First-principles data

Q: What does DFT (r2SCAN) give for BaCaSi4 (space group C2221)?
A: The average distance between Ca and its 8 nearest neighbours is 3.255 Å.